Mg3Zn2O5 (Immm), (010) surface, 4.2 Å film by PBEsol -> surface energy σ 0.90 J/m2
MgZnSSe (11-20) (P3m1), 10.1 Å film by PBE -> surface energy σ 0.30 J/m2
ordered Cd0.5Hg0.5Se (11-20) (P3m1), 8.8 Å film by PBE -> surface energy σ 0.16 J/m2
GeSi2N4 (010) (P21/m), 7.4 Å film by PBE+D3 (remark: doubtful: it includes the strain energy of another functional's geometry) -> surface energy σ 2.62 J/m2
Lu (P63/mmc), (0001) surface, 10.9 Å film by PBE -> surface energy σ 1.16 J/m2
ScZnAlO4 (11-20) (R3m), 8.0 Å film by PBEsol -> surface energy σ 1.24 J/m2
RuNi2Al3 (100) (Cmmm), 4.0 Å film by r2SCAN -> surface energy σ 2.19 J/m2
lautite (CuAsS), (100) facet, 11.4 Å film by PET-OMAD-S (machine-learned potential) -> surface energy σ 0.42 J/m2
TiZr2N3 (10-10) (P-3m1), 11.0 Å film by MACE-MPA-0 (machine-learned potential) -> surface energy σ 2.44 J/m2
InGa2As3 (100) (Imm2), 4.1 Å film by LDA -> surface energy σ 0.61 J/m2
NiCu3 (11-20) (R-3m), 3.7 Å film by EAM (force field) -> surface energy σ 2.51 J/m2
ordered Ge0.5Sn0.5C (11-20) (R3m), 5.1 Å film by PBE -> surface energy σ 0.64 J/m2